{"compound": "rhombohedral GaTe", "space_group": "R3m", "system": "2D form, layer count 3", "method": "r2SCAN+rVV10", "remark": "doubtful", "E_vac − E_VBM [eV]": 4.9, "experimental value": "GaTe (C2/m): ionisation energy 4.95 eV"}
{"compound": "tetragonal BNbO4 (110) surface", "space_group": "I4_1/amd", "system": "4.4 Å slab", "method": "GGA-PBE", "E_vac − E_VBM [eV]": 7.9}